Simulation summary

G0W0@ωB97X-D3(BJ)//ωB97X-D3(BJ) run on gaseous SnMe3(NH2), name: amidotrimethyltin finished: binding energy of the occupied level numbered 1 from the HOMO, degenerate sets counted once = 9.1 eV
G0W0@ωB97X-D3(BJ)//ωB97X-D3(BJ) run on gaseous W(CO)2(NH3), name: amminedicarbonyltungsten (remark: not checked against measurements) finished: binding energy of the occupied level numbered 1 from the HOMO, degenerate sets counted once = 6.3 eV, binding energy of the occupied level numbered 2 from the HOMO, degenerate sets counted once = 6.8 eV, binding energy of the occupied level numbered 3 from the HOMO, degenerate sets counted once = 6.9 eV, binding energy of the occupied level numbered 4 from the HOMO, degenerate sets counted once = 7.0 eV, binding energy of the occupied level numbered 5 from the HOMO, degenerate sets counted once = 7.5 eV, binding energy of the occupied level numbered 6 from the HOMO, degenerate sets counted once = 12.5 eV